DFT results

[r2SCAN with a full core hole] a-InGaZnO4 (cooling rate 270 K/ps), O atom (neighbours In at 2.18 Å (which has 5 O), In at 2.22 Å (5 O), In at 2.26 Å (6 O), In at 2.27 Å (5 O)), quenched structure 8, no defects, broadening of 1 eV, energy axis shifted so the ZnO peak matches experiment (remark: not checked against measurements; a learned potential made the glass): O K-edge absorption intensity at the top of peak 1 of 2 (as a cross section) = 1.03 Mb, σ_peak (O K-edge, 2nd of 2 peaks) = 0.89 Mb